## Li4AsH (I41/a)
PBE results
lowest optical phonon frequency at Γ (imaginary shown as negative): 83.70 cm^-1
mean clamped-ion dielectric constant: 7.220
long-wavelength index of refraction (isotropic average): 2.687

## La3Sc2N5 (C2/m), under 1.5 GPa pressure
PBEsol results
first-shell Sc bond distance (max.): 2.615 Å
ΔV/V_0: -1.084 %